Compound; Symmetry; Case; Method; Remark; Result
Al3IrRh2; No. 123; -; LAK; -; density of states within about 0.4 eV of the Fermi level 0.274 states/eV per atom
S8TaV2W; No. 25; Fe atom occupying a vanadium lattice site (site 1 of 2), 1 out of 4; DFT (LDA); -; "density of states within about 0.4 eV of the Fermi level 0.416 states/eV per atom; net spin moment of the cell 0.001 μB; largest spin moment on one atom 0.001 μB"
As2BiSr5; No. 69; Si atom occupying an As lattice site, 1 out of 8; DFT-PBEsol; -; density of states within about 0.4 eV of the Fermi level 0.317 states/eV per atom
Hf2S5Te3Zr2; -; Cl atom occupying a S lattice site (site 3 of 5) in a sheet, 1 out of 15; DFT-PBEsol; -; density of states within about 0.4 eV of the Fermi level 0.262 states/eV per atom
GeHfTi; No. 129; -; SCAN+rVV10; -; density of states within about 0.4 eV of the Fermi level 0.737 states/eV per atom
AlSr; No. 63; -; hybrid DFT (HSE06); -; density of states within about 0.4 eV of the Fermi level 0.600 states/eV per atom
Au3V; No. 59; Nb atom occupying a vanadium lattice site, 1 out of 8; DFT-PBEsol; -; "density of states within about 0.4 eV of the Fermi level 0.830 states/eV per atom; spin polarisation near the Fermi level 9.73 %; net spin moment of the cell 1.984 μB; largest spin moment on one atom 2.106 μB"
TaCu3Zn2; P4/mmm; -; vdW-DF-cx; -; density of states within about 0.4 eV of the Fermi level 0.416 states/eV per atom
AuPtTi6; No. 200; Cu atom occupying an Au lattice site, 1 out of 4; r2SCAN+SOC; -; density of states within about 0.4 eV of the Fermi level 1.109 states/eV per atom
η-Mn3N2; I4/mmm; Pt substituting for Mn (5-fold site), 1 in 24; optB88-vdW; -; "density of states within about 0.4 eV of the Fermi level 0.544 states/eV per atom; spin polarisation near the Fermi level 10.12 %; net spin moment of the cell 4.671 μB; largest spin moment on one atom 3.543 μB"
alpha-Ta2C; P-3m1; Ge substituting for Ta, 1 in 18; hybrid DFT (HSE06); -; density of states within about 0.4 eV of the Fermi level 0.205 states/eV per atom
B3C4Lu4; No. 10; Se atom occupying a C lattice site (site 2 of 2), 1 out of 16; hybrid DFT (HSE06); doubtful: the cells may differ in a second way, such as a distortion that only some of them made, so their differences needn't come from the stated change; density of states within about 0.4 eV of the Fermi level 0.140 states/eV per atom
Al3Ir2NiTi3; No. 189; Si atom occupying an Al lattice site, 1 out of 9; HSE12s; -; density of states within about 0.4 eV of the Fermi level 0.183 states/eV per atom
BPPt6Sr2; No. 166; -; OFR2; -; density of states within about 0.4 eV of the Fermi level 0.366 states/eV per atom
Hf4NbS10; No. 12; -; rVV10; -; density of states within about 0.4 eV of the Fermi level 0.290 states/eV per atom
infinite-layer CuO2Sr; No. 123; Te atom occupying a Cu lattice site, 1 out of 8; DFT-PBEsol; doubtful: the average over energy may be far from the value at the Fermi level itself, and can even change the other way; density of states within about 0.4 eV of the Fermi level 0.158 states/eV per atom
Cs2Tl2Te2S; P-1; -; DFT-PBEsol; -; density of states within about 0.4 eV of the Fermi level 0.283 states/eV per atom
La3OSc; No. 221; neutral La vacancy defect, 35 atoms/cell; hybrid DFT (HSE06); -; density of states within about 0.4 eV of the Fermi level 0.805 states/eV per atom
CdF6K2Na; No. 87; Al atom occupying a Cd lattice site, 1 out of 4; DFT (LDA); doubtful: the average over energy may be far from the value at the Fermi level itself, and can even change the other way; density of states within about 0.4 eV of the Fermi level 0.524 states/eV per atom
CoCu4Al2; R-3m; Fe substituting for Cu (next to 12 Cu), 25% Fe; DFT (LDA); -; "density of states within about 0.4 eV of the Fermi level 0.731 states/eV per atom; spin polarisation near the Fermi level -26.85 %; net spin moment of the cell 2.952 μB; largest spin moment on one atom 2.582 μB"
Ag12AlZn3; No. 123; neutral Ag vacancy defect (site 5 of 5), 32 atoms/cell; DFT-PBEsol; -; density of states within about 0.4 eV of the Fermi level 0.295 states/eV per atom
O5Sc6; No. 12; F atom occupying an O lattice site (site 3 of 3), 1 out of 15; r2SCAN+D3(BJ)-ATM; -; density of states within about 0.4 eV of the Fermi level 0.479 states/eV per atom
Nb5S2; No. 2; neutral S-on-Nb antisite (13-fold site), 28 atoms/cell; DFT (r2SCAN); -; density of states within about 0.4 eV of the Fermi level 0.653 states/eV per atom
Hf2Ir3MoTi2; No. 22; -; DFT (r2SCAN); -; "density of states within about 0.4 eV of the Fermi level 0.495 states/eV per atom; energy of mixing from Ti4MoIr3 and Hf4MoIr3 in the I4/mmm structure 32.41 meV/atom"